DFT results

compound	symmetry	method	result
orthorhombic Sr3Si5	Cmcm, no. 63	r2SCAN meta-GGA	shortest Si–Si bond length 2.44 angstrom; shortest Sr–Si distance 3.19 angstrom
monoclinic SnCuTeO6	C2/c, no. 15	r²SCAN+U	shortest Te–O distance 1.91 angstrom; shortest Cu–O distance 1.99 angstrom; shortest Sn–O distance 2.02 angstrom
tetragonal SrCsBrCl2	P4/mmm, no. 123	r²SCAN+rVV10	shortest Sr–Cl distance 2.81 angstrom; shortest Sr–Br distance 2.97 angstrom; shortest Cs–Br distance 3.97 angstrom
monoclinic C6H6MnN4S2	P2_1/c, no. 14	r²SCAN+rVV10	shortest C–H distance 1.09 angstrom; shortest C–N distance 1.15 angstrom; shortest C–S distance 1.60 angstrom; shortest Mn–N distance 2.09 angstrom
ScZrFeIr	F-43m	r2SCAN meta-GGA	shortest Sc–Ir distance 2.78 angstrom; shortest Zr–Fe distance 2.78 angstrom
monoclinic SnRb3Sb3	Cm, no. 8	r²SCAN+rVV10	shortest Sb–Sb bond length 2.88 angstrom; shortest Sn–Sb distance 2.88 angstrom; shortest Rb–Sn distance 3.68 angstrom; shortest Rb–Sb distance 3.71 angstrom
Na2LiMnBr6	P1	r²SCAN+U+rVV10	shortest Mn–Br distance 2.49 angstrom; shortest Li–Br distance 2.54 angstrom; shortest Na–Br distance 2.83 angstrom
rhombohedral TiFe3Bi3SrO12	R3, no. 146	r²SCAN+U	shortest Ti–O distance 1.86 angstrom; shortest Fe–O distance 1.95 angstrom; shortest Bi–O distance 2.25 angstrom; shortest Sr–O distance 2.53 angstrom